compound; system; theory; remark; result
breaking of the Zr-O bond in a cluster model of ZrO2, Zr(OH)3-OZr(OH)3, on reaction with HF2⁻ in the aqueous phase; explicit solvation by 3 further H2O, 1 mol dm⁻³ etchant, mechanism in which the metal first coordinates the new ligand; LC-ωPBE-D3(BJ)/SMD//B3LYP-D4; "this method missed its lab check; includes the metal's uptake of water; the metal may hold too few waters; forms with a further bridge, which can be much lower, were left out"; "G(reactant complex) − G(separated reactants) at 25 °C -52.4 kJ mol⁻¹; ΔG_TS1 relative to the sum of the isolated reactants (Zr–F bond making, T = 25 °C) -37.9 kJ mol⁻¹; Gibbs free energy of the first intermediate (bond intact, new non-water ligand on the metal) relative to the separated reactants at 25 °C -108.9 kJ mol⁻¹; ΔG_TS2 relative to the free reactants (Zr-F bond forming, T = 25 °C) -75.4 kJ mol⁻¹; relative free energy of the bond-intact second intermediate bearing a new non-aqua ligand on the metal (25 °C, sum of isolated reactants set to zero) -147.6 kJ mol⁻¹; Gibbs energy of the third transition state relative to the separated reactants (Zr-O forms and Zr-O breaks, 25 °C) -97.1 kJ/mol"
Fe(C11H16N)2 crystal; crystalline molecular solid of P21212 symmetry, 2 formula units per primitive unit cell; r2SCAN+rVV10//rev-vdW-DF2; "the same calculation in rev-vdW-DF2 missed its lab check on differences between like compounds; melting and decomposition are ignored"; "decimal logarithm of the saturated vapour pressure in Pa at 25 °C -7.0; decimal logarithm of the saturated vapour pressure in Pa at 150 °C 0.1; decimal logarithm of the saturated vapour pressure in Pa at 200 °C 1.8; decimal logarithm of the saturated vapour pressure in Pa at 250 °C 3.2; temperature for a sublimation pressure of 1 Torr 483 K"
non-crystalline In-Ga oxide of metal composition In:Ga = 3:1; "O atom (bonded to 2 In and 1 Ga; 2.98 Å from the defect) at an O vacancy (charge +2; the missing O was bonded to 3 In; nearest metals In at 2.4 Å, In at 2.6 Å, In at 2.8 Å, In at 2.8 Å and Ga at 2.9 Å)"; r2SCAN; "such values missed their lab check; a learned potential made the glass"; "¹⁷O C_Q 4.34 MHz; electric field gradient asymmetry parameter 0.34"
the reaction CH3CH(CH3)OH* → CH3CH(CH2)OH* + H* on Ru(0001) precovered with 3.1 Me-amd per nm²; 1.59 nm² cell, Me-amd: N,N'-dimethylacetamidinate; rev-vdW-DF2; "this method missed its lab check on clean surfaces' barriers; the barrier may be too high, as the path starts above the reactants' lowest state"; "barrier height from the adsorbed reactant to the transition state 1.26 eV; transition-state level on the energy profile, with the gas-phase reactant as zero 0.87 eV"
hydroxyl-covered (0001) facet of hexagonal-phase La2O3 (10.0 OH/nm²); "band of the bend of OH bonded to three La (the 3rd highest in wavenumber of 4 such; 3 modes per cell) at the reacting site after the step O-H* + O-HfCl3* → (O)2HfCl2* + HCl (earlier: HfCl4 binds at O-H and loses Cl as HCl), A_cell = 1.2 nm²"; PBEsol; "not checked against measurements; one of several forms of this termination; the product may have lower forms; less sure, as it couples to atoms that were held; rough, from few k-points"; absolute IR intensity A per cell (E ∥ surface, both directions summed) 570 km/mol
a free-standing (111) film of 5 cation layers cut from rhombohedral (R3) HfO2; indexed on a 5.1 × 5.1 × 5.1 Å cell, with 1 HF taken up on each face per 44 Å² cell, faces named by its polarization as cut; r2SCAN+rVV10; "not checked against measurements; the film left that phase as it relaxed, and what it became depends on the search"; "surface excess energy per unit area relative to the parent crystal and gaseous HF at 0 K, averaged over both sides 0.411 J/m²; relative energy ΔE taking the bulk m-phase (P21/c) and isolated HF at 0 K as zero 302.0 meV per cation"
As substituting for the Si of a Si dangling bond with three N back-bonds near the interface of Si3N4 on the polar faces of Al0.25Ga0.75N; depth 5.1 Å in a-Si3N4 from interface 2 with the N face (000-1) of Al0.25Ga0.75N; r2SCAN; "one site in one model; not checked against measurements"; passivation reaction energy (negative if exothermic) exchanging atoms with grey As and Si (Fermi level at mid-gap of Al0.25Ga0.75N) 1.01 eV
gaseous ReO3Br; name: bromotrioxorhenium; binary-encounter-Bethe (BEB) theory on G0W0 levels//ωB97X-D3(BJ); not checked against measurements; "maximum total ionisation cross section by electron impact 12.2 Å²; electron energy E_max at peak ionization cross section 86 eV"
Ge–Ge bond scission in GeH2(OH)-GeH3 (Ge cluster model) by aqueous OH⁻ in the presence of N(CH3)4⁺; 1 M pre-complexed etchant, +3 explicit H2O, associative route; ωB97M-V/SMD//B3LYP-D4; "this method missed its lab check; the change with temperature is unreliable; ωB97M-V's barriers for Ge and SiGe are far above those from measured etch rates"; "activation free energy at 80 °C (largest rise from the reactants or any earlier minimum) 79.4 kJ mol⁻¹; lg(k/s⁻¹) per bond from Eyring theory at 80 °C and c(preassociated etchant) = 1 mol/L 1.1"
rock-salt magnesia; Vac_O-Ti_Mg, charge 0, spin 1, about C4v symmetry, nucleus: Mg with 5 O at 2.09 to 2.11 Å, 4.08 Å from the atom with the most spin; HSE06; the isotropic part lacks core polarization; "²⁵Mg A-tensor eigenvalue closest to zero 4.25 MHz; ²⁵Mg A-tensor eigenvalue ranked second by absolute value 4.25 MHz; largest-magnitude principal value of the ²⁵Mg hyperfine tensor 4.79 MHz"
amorphous In-Ga-Zn oxide (In:Ga:Zn = 3:2:1); "In atom (bonded to 6 O; 2.59 Å from the defect) at interstitial H (charge +1; as a hydroxyl; nearest metals In at 2.6 Å, In at 2.6 Å, Ga at 2.6 Å, Ga at 2.7 Å and In at 3.0 Å)"; LAK on r2SCAN geometries; "such values missed their lab check, which had only other elements; a learned potential made the glass; the sign means little, as η is near 1"; QCC C_Q for In-115 -102 MHz
near-interface V_O–N complex for a-Al2O3 on ZnO(11-20); 0.5 Å deep in ZnO, measured from interface 1; HSE06; "one site in one model; this method missed its lab check"; one third of the trace of the 14N hyperfine tensor A, atom with the most spin, charge state +2 30.1 MHz
sinoite (disilicon dinitride oxide); N_O-N_O, charge +1, spin 1/2, about Cs symmetry, nucleus: N with 3 Si at 1.71 to 1.74 Å, 3.66 Å from the atom with the most spin, mean of 2 alike; DD-PBE0 on HSE06 geometries; -; "a_iso(¹⁴N) 2.97 MHz; dipolar hyperfine coupling T of ¹⁴N (A∥ = A_iso + 2T) 0.60 MHz; ¹⁴N nuclear quadrupole coupling constant -2.20 MHz; atomic spin population (Voronoi partitioning) 0.010 electrons"
5-layer stack of H-MoTe2 in AbA BcB CaC BcB AbA stacking; stacking written from the bottom layer up, anion sites capitalized; HSE06-D3(BJ) on r2SCAN+rVV10 geometries; not checked against measurements; "electrostatic potential step Δφ across the slab (vacuum above minus below) 0.0 mV; out-of-plane dipole moment per unit area P_2D (positive upward) 0.000 pC/m"
m-zirconium oxide; Nb_Zr-N_O, charge +1, spin 1/2, on the O site with 3 Zr at a mean 2.09 Å, about C1 symmetry, nucleus: Zr with 6 O at 2.06 to 2.25 Å and 1 N at 2.19 Å, 2.19 Å from the atom with the most spin; PBEsol on HSE06 geometries; this charge is never the stable one; atomic spin population (Voronoi partitioning) 0.003 electrons
gas-phase dissociative electron attachment e⁻ + Ti(MeCp)H3 → Ti(MeCp)H2 + H⁻; -; B2GP-PLYP-D3(BJ)//ωB97X-D3(BJ); not checked against measurements; thermochemical threshold E_th(0 K) 1.93 eV